Computed values

[DFT (r2SCAN)] Mg5CdS6 (C2/m), (010) surface, 11.1 Å film: E_vac − E_VBM = 5.19 eV
[DFT (r2SCAN)] K3YCl6 (R-3) (remark: doubtful): harmonic mean of the directional hole effective masses = 1.587 m₀
[DFT (r2SCAN)] Ag2 Ge1 Te3 (Cc), silicon substituting for germanium (Si(Ge)), 1 in 6: ΔE_sub = -0.06 eV
[mTASK] Hf4 S4 Se6 Zr1 (Cm): harmonic mean of the directional hole effective masses = 0.337 m₀